Computed values

When a random distribution of Mo on the Cu sublattice of copper (Fm-3m) (5.8 per 100 lattice sites, begun with parallel moments) is calculated with PBEsol (remark: relaxed without spin), the typical Mo–Mo nearest-neighbor distance is 3.16 angstrom, the typical d_NN(Mo→Cu) is 2.56 angstrom and the typical Cu–Cu nearest-neighbor distance is 2.50 angstrom.